r2SCAN meta-GGA predicts that the magnesium cadmium zinc sulfide Mg2CdZn2S5 [Cmc21, No. 36] has a modulus of rigidity of 24 GPa and an elastic modulus of 65 GPa.

r2SCAN meta-GGA gives CaSc4O6 [Cmcm] a modulus of rigidity of 83 GPa and an elastic modulus of 213 GPa.

r2SCAN meta-GGA predicts that Hf2AlSi2 [Immm] has a modulus of rigidity of 88 GPa and an elastic modulus of 220 GPa.

r2SCAN meta-GGA gives W15CoB16 [C2] a modulus of rigidity of 197 GPa and an elastic modulus of 499 GPa.

r2SCAN meta-GGA predicts that hexagonal GdInO3 has a modulus of rigidity of 62 GPa and an elastic modulus of 163 GPa.

DFT (PBEsol) predicts that Ti4BeN2 [Cmcm] has a modulus of rigidity of 137 GPa and an elastic modulus of 333 GPa.

DFT-LDA predicts that Hf3Fe2Si3 [Cmcm] has a modulus of rigidity of 106 GPa and an elastic modulus of 269 GPa.

r2SCAN+rVV10 gives Cu2ZnSiTe2Se2 [C2, No. 5] a modulus of rigidity of 29 GPa and an elastic modulus of 77 GPa.